Calculated properties

V3MoB4 (space group Pm); r2SCAN meta-GGA; mean nearest-neighbour (NN) distance of vanadium for a coordination number of 7 2.266 Å; mean nearest-neighbour (NN) distance of molybdenum for a coordination number of 7 2.302 Å